Calculated properties

## InGaZnO4 (amorphous), O atom (neighbours Ga at 1.86 Å (which has 5 O), In at 2.14 Å (5 O), In at 2.17 Å (4 O); 3.58 Å from the defect) at an O vacancy holding one H (charge 0; as H on metal; the missing O was bonded to 1 In, 1 Ga and 1 Zn; nearest metals Ga at 1.8 Å, In at 2.0 Å, Zn at 2.5 Å, Zn at 2.8 Å and Ga at 3.6 Å)
HSE06 on r2SCAN geometries results
remark: a learned potential made the glass; it may ionize in a larger cell; this form is never the stable one in HSE06
s-projected atomic spin population (PAW sphere): 0.008 electrons
p-projected spin density integrated over the atomic PAW sphere: 0.059 electrons

## gas-phase reaction Al(NMe2) → Al + NMe2
ωB97M(2)//PBE0-D3(BJ) results
remark: not checked against measurements
enthalpy of bond dissociation at 298 K: 375.0 kJ/mol

## reaction cyclo[C(C(C)2)CCC(CH3)(O)CHCH]* → cyclo[C(CC)CCC(CH3)(O)CHCH]* + C* on Ru(10-11)
rev-vdW-DF2 results
remark: not checked against measurements
reaction energy for separately adsorbed reactants and products: -0.71 eV

## amorphous SiO2 with 4.1 OH per nm², reaction O-H* + Si2Cl6 → O-SiCl3* + SiHCl3, 1.45 nm² cell
rev-vdW-DF2//r2SCAN+rVV10 results
remark: r2SCAN+rVV10 missed its lab check on barriers; a lower path may exist; one patch of a glass that a learned potential made; the slab has a lower form
activation energy E_a referenced to the adsorbed state: 1.63 eV
saddle-point energy relative to the isolated reactants: 0.93 eV

## gaseous SnPhCl3, name: trichloro(phenyl)tin
binary-encounter-Bethe (BEB) theory on Hartree-Fock orbitals with an ωB97M-V threshold results
remark: not checked against measurements
σ_max (total electron-impact ionization): 23.7 Å²
electron impact energy at maximum σ_ion: 72 eV

## the gas-phase dissociative electron attachment e⁻ + CMe → C⁻ + CH3
ωB97M-V//ωB97X-D3(BJ) results
remark: not checked against measurements
thermochemical threshold E_th(0 K): 2.47 eV

## gaseous ZrFCl3, name: trichlorofluorozirconium
ωB97X-D3(BJ) results
zero-point energy correction: 0.160 eV
lowest harmonic vibrational frequency: 100 1/cm
highest harmonic vibrational frequency: 692 1/cm

## substitutional H on an O site in amorphous indium gallium oxide (In/Ga = 2/1), q = +1, H bound to 3 In at 1.89/2.02/2.18 Å, closest H···O contact 2.53 Å
r2SCAN results
remark: a learned potential made the glass; this method's wavenumbers just missed their lab check
maximum harmonic vibrational wavenumber of H: 1392 1/cm
H Bader charge: -0.49 e

## pristine (100) surface of TiN, reaction [C5H7O2]* + Mo(MeCp)(CO)2(NO) → [C5H7O2]Mo(MeCp)(CO)(NO)* + CO (Mo(MeCp)(CO)2(NO) = dicarbonyl(methylcyclopentadienyl)(nitrosyl)molybdenum) at a full inhibitor layer of acetylacetone (enol) (bound by Hacac → C5H7O2* + ½ H2; 3.4 per nm²), 1.78 nm² surface unit cell
optB88-vdW//r2SCAN+rVV10 results
remark: not checked against measurements; from a constrained structure, not a true saddle; its electronic state is in doubt
activation energy E_a referenced to the adsorbed state: 4.01 eV

## otherwise clean (110)-oriented GaAs surface, reaction CH3* + H* → CH4(g) (recombinative desorption) at two top atoms that surface each other across a trough (Ga-CH3 and As-H), surface cell area 1.35 nm²
transition-state theory on r2SCAN+rVV10 results
remark: this method missed its lab check on barriers
decadic logarithm of the kinetic constant for passing over the barrier, k in s⁻¹, at 400 °C: 4.5
decadic logarithm of the kinetic constant for passing over the barrier, k in s⁻¹, at 550 °C: 6.0
decadic logarithm of the kinetic constant for passing over the barrier, k in s⁻¹, at 700 °C: 7.0

## C14 MgIr2, r2SCAN-optimized geometry
r2SCAN + spin-orbit coupling results
average Fermi velocity: 3.83 ×10⁵ m/s

## unsupported (100) nanosheet comprising 8 cationic layers of orthorhombic Pbcn-ZrO2, Miller indices referred to a 5.0 × 5.6 × 5.2 Å cell, clean surface
r2SCAN+rVV10 results
remark: not checked against measurements; the Pbcn crystal isn't quite a minimum; it may have no barrier to the lower form; only metastable
mean cation Bader charge Q_B in cation layer 1 from the surface, averaged over the upper and lower faces: 2.57 e
mean cation Bader charge Q_B in cation layer 2 from the surface, averaged over the upper and lower faces: 2.66 e
mean cation Bader charge Q_B in cation layer 3 from the surface, averaged over the upper and lower faces: 2.68 e
mean cation Bader charge Q_B in cation layer 4 from the surface, averaged over the upper and lower faces: 2.68 e

## extra In atom in ordinary-density amorphous SiO2 built by bond switching, ε_F = E_g/2, referenced to the VBM
DD-PBE0 on r2SCAN geometries results
remark: not checked against measurements; the glass is a bond-switching model
stable charge state q: 1 e

## Ag interstitial in a-Cu50Zr50, atom relaxed after insertion at the largest voids, unweighted mean over sites
r2SCAN results
remark: a learned potential made the glass
Ag magnetic moment at the energy minimum: 0.0 Bohr magnetons
d_min(Ag–X) at rest, X = any neighbouring atom: 2.60 Å

## substitutional I at the Nb site 0.7 Å below the Si-terminated NbSi2(10-12) surface, iodine relaxes away from the ideal site
rev-vdW-DF2 results
remark: this method missed its lab check on pure metals; a host atom moved far off its site; reference state: a host atom moved far off its site
segregation energy ΔE_seg referenced to a like site 4.1 Å beneath the surface (negative values favour this site): -5.40 eV

## inward transport of carbon atoms at the (110)-oriented rhodium surface, C at 1.6 at./nm², from its strongest binding site on the surface to its strongest within 2.15 Å below it
BEEF-vdW on rescaled rev-vdW-DF2 geometries results
ZPE-uncorrected overall barrier: 0.78 eV

## H_ad–Ti_W complex, free-standing 2H-phase WSe2 single layer
HSE06 results
remark: the same atoms are lower as another defect; such sites, shapes and spins missed their lab check
Ti–H bond length to the nearest neighbor (q = +1): 1.88 Å
net atomic charge of Ti from Bader analysis, charge state +1: 1.57 e
H–Se bond length to the nearest neighbor (q = +1): 1.61 Å
net atomic charge of H from Bader analysis, charge state +1: -0.08 e
M_tot (spin only, q = 0): 1 Bohr magnetons
Ti–H bond length to the nearest neighbor (q = 0): 1.89 Å

## monoclinic HfO2 [P21/c], vacancy of O next to interstitial H, charge -2, spin 1/2, on the O site with 4 Hf at a mean 2.20 Å, about C1 symmetry, nucleus: Hf with 1 H at 1.96 Å and 6 O at 2.10 to 2.31 Å, 3.22 Å from the atom with the most spin
r2SCAN on HSE06 geometries results
N↑ − N↓ in the atom's Voronoi cell: 0.149 electrons

## amorphous InGaO_x (In/Ga = 1/1), Ga atom (bonded to 4 O at 1.83 to 1.90 Å) (the higher in coupling of 2 such), defect-free, melt-quenched sample 3
HSE06 on r2SCAN geometries results
remark: such values missed their lab check; a learned potential made the glass
C_Q(⁷¹Ga): 17.7 MHz

## gas-phase ligand-exchange reaction RuOF4 + Si2H6 → RuH(O)F3 + SiH3SiH2F
PW6B95-D3(BJ) on a saddle from the learned potential OrbMol-v2 results
remark: not checked against measurements; DFT didn't confirm this saddle
singlet transition-state energy without ZPE relative to the free reactants: 17.4 kJ/mol

## bare W(110), reaction BuNH2 → C4H10N* + H* (by C-H scission; BuNH2 = butylamine), 1.13 nm² cell, gas at 10 Pa
transition-state theory on rev-vdW-DF2//r2SCAN+rVV10 results
remark: this method missed its lab check on sticking probabilities; assumes that the H is carried off
log₁₀ of the net reaction rate per surface site (s⁻¹) at 150 °C, side reactions ignored: 4.5
log₁₀ of the net reaction rate per surface site (s⁻¹) at 250 °C, side reactions ignored: 4.4
log₁₀ of the net reaction rate per surface site (s⁻¹) at 350 °C, side reactions ignored: 4.4
log₁₀ of the net reaction rate per surface site (s⁻¹) at 450 °C, side reactions ignored: 4.4

## gas-phase ion-pair formation e⁻ + nPrSH → CH3CH2CH2S⁺ (rearranged) + H⁻ + e⁻, parent molecule: 1-propanethiol
B2GP-PLYP-D3(BJ)//ωB97X-D3(BJ) results
remark: not checked against measurements
thermochemical threshold E_th(0 K): 10.00 eV

## amorphous multicomponent oxide with In, Ga and Zn cations in a mole ratio of 2:3:1, Ga atom (neighbours O at 1.83, 1.85 and 1.93 Å; nearest metal Ga at 2.89 Å; 1.81 Å from the defect) with the most spin in its sphere at an O vacancy holding one H (charge 0; as H on metal; the missing O was bonded to 1 In and 2 Ga; nearest metals Ga at 1.8 Å, Ga at 1.9 Å, In at 2.2 Å, Ga at 3.5 Å and Ga at 3.8 Å)
r2SCAN results
remark: not checked against measurements; a learned potential made the glass; this method's Ga and In couplings were 30 to 70% too small in two measured radicals; the isotropic part lacks core polarization; this form is never the stable one in HSE06
A_iso(⁶⁹Ga): 1492 MHz
smallest-magnitude principal value of the ⁶⁹Ga hyperfine tensor: 1431 MHz
principal value of A(⁶⁹Ga) with the second-largest magnitude: 1434 MHz
⁶⁹Ga HFC tensor principal value of greatest magnitude: 1612 MHz

## the aqueous oxidation of the Si-Si bond of SiH2(OH)-SiH2CH3 (a cluster model of carbon-doped silicon) by peracetic acid, 3 further explicit waters, etchant at 1 mol/L, multistep oxidation
ωB97M-V/SMD//B3LYP-D4 results
remark: this method missed its lab check
Gibbs free energy of activation ΔG‡ at 25 °C for the greatest climb from the reactants or any previously reached minimum: 74.2 kJ/mol
base-10 logarithm of the per-bond Eyring rate in s⁻¹ at 25 °C and an etchant concentration of 1 mol L⁻¹: -0.2
dilute-limit log k at 25 °C (k = second-order Eyring rate constant per bond in M⁻¹ s⁻¹): -0.2

## S at the coincidence interface of Ir(111) with Ti-terminated TiN(111), one solute atom per 1.02 nm², matched at 16:13 surface cells, rotated by 13.9°, TiN strained by 0.8% and 0.8%
RPBE results
remark: the same calculation in r2SCAN missed its lab check; an idealized interface, with no sites tried inside the TiN; the conductor would break within itself first
Δ(2γ_int) per solute atom in the Rice-Wang model, solute on the Ir fracture surface (negative = embrittling): -3.75 eV

## (2×1) phase of H-capped Si(001), reaction GeH3SiH3(g) + H* → GeH3* + SiH4(g) (exchange with a surface group; the molecule's Ge atom gives one of its own H atoms to the leaving group, and takes the surface's) at a surface Ge atom next to Ge, 2.36 nm² surface cell
HSE06-D3(BJ)//r2SCAN+rVV10 results
remark: not checked against measurements
pre-reaction adsorption energy (negative = energetically favorable): -0.53 eV
reaction energy with reactants and products at infinite separation: -0.50 eV
reaction energy ΔE_r before product desorption, referenced to the separated reactants: -0.73 eV
desorption energy E_des of the gaseous product: 0.22 eV

## MgCp2 adsorbed on a free monolayer of MoS2, adsorbed without dissociation, 0.72/nm²
r2SCAN+rVV10 results
remark: not checked against measurements
ΔE_ads (negative means binding): -0.52 eV

## gas-phase dissociative ionization e⁻ + Mo(MeCp)(CO)(NO) → Mo(MeCp)(NO)⁺ + CO + 2 e⁻
ωB97M-V//ωB97X-D3(BJ) results
remark: not checked against measurements; the double hybrid and the other functionals disagree; spin-contaminated
thermochemical threshold E_th(0 K): 8.20 eV

## amorphous multicomponent oxide with In, Ga and Zn cations in a mole ratio of 1:2:1, metal with the most spin at an O vacancy holding one H (charge 0; with one electron trapped on metals)
r2SCAN results
remark: not checked against measurements; a learned potential made the glass; this method's Ga and In couplings were 30 to 70% too small in two measured radicals; the isotropic part lacks core polarization; such forms are almost never the stable ones; some sites may ionize in a larger cell
isotropic ¹¹⁵In hyperfine coupling (mean over 8 sites where that is In): 4769 MHz
¹¹⁵In isotropic hyperfine constant A_iso (lowest of the 8 sites at which that atom is In): 2163 MHz
maximum isotropic ¹¹⁵In hyperfine coupling constant among 8 sites where that atom is In: 8107 MHz
scatter (1σ) of the isotropic ¹¹⁵In hyperfine coupling (over 8 sites where that is In): 2490 MHz
isotropic ⁶⁹Ga hyperfine coupling (mean over 5 sites where that is Ga): 1527 MHz
isotropic ⁶⁹Ga hyperfine coupling (lowest of 5 sites where that is Ga): 1057 MHz

## amorphous phase of Si3N4, reaction Si-N + H2 → Si-H + H-N of one molecule with one Si-N bond, reaction product for a single bond of length 1.79 Å selected for low TS energy, target Si bound to 4 N, departing N bound to 3 Si at 108° and 123° from the bond
r2SCAN+rVV10 results
remark: a learned potential made the glass
leaving-group distance d(Si–N_lg) at the attacked Si: 2.59 Å
Si–H distance (attacked atom to the molecule's attacking atom): 1.46 Å
H(attacking)–H(transferred) distance: 2.04 Å
N(leaving)–H(transferred) distance: 1.03 Å

## splitting of chemisorbed SiH2F2 into adsorbed SiHF2 and a hydrogen adatom on Si-terminated MoSi2(112) with the tetragonal structure
optB88-vdW//rev-vdW-DF2 results
remark: the same calculation in rev-vdW-DF2 missed its lab check; the barrier may be too low, as DFT didn't follow the whole path
E_a from the adsorbed reactant: 0.50 eV
transition-state energy referenced to the vapor-phase reactant: 0.20 eV

## clean TiN(100) vs. amorphous Si3N4 (4.3 NH2/nm², 4.3 NH/nm²), initial uptake of bis(ethylcyclopentadienyl)ruthenium after the inhibitor ethanol (100 Pa; a full layer wherever it stays), precursor gas at 10 Pa
transition-state theory on r2SCAN+rVV10 (no better than guessing on published processes) results
remark: this method missed its lab check on sticking probabilities; first steps on ideal surfaces, not a film's selectivity; one patch of a glass that a learned potential made; the slab has a lower form; this approach missed its lab check on selectivity; uptake on Si3N4 is rough; uptake on TiN(100) is rough
log10(rate on TiN(100) / rate on Si3N4) at 150 °C: -0.4
log10(rate on TiN(100) / rate on Si3N4) at 250 °C: -0.2
log10(rate on TiN(100) / rate on Si3N4) at 350 °C: -0.1